DFT results

am-HfO₂ with a surface F concentration of 6.7 at./nm², surface Hf atom (bonded to F and 5 O, and to O of the adsorbate; 3.3 Å below the adsorbate-free surface's top heavy atom) beside reacted acetic acid (split into C2H3O2 (on Hf) and H (on O)), adsorption density 0.84 nm⁻² by r²SCAN+rVV10 (remark: one small patch, and a learned potential made the glass; the surface is metastable, as it has a lower form; other products may be lower) => bonded Hf–F distance 1.97 angstrom, minimum bond distance r_min(Hf–O) 2.02 angstrom, max. Hf-O bond distance 2.38 angstrom, hafnium–oxygen bond distance to the adsorbate 2.19 angstrom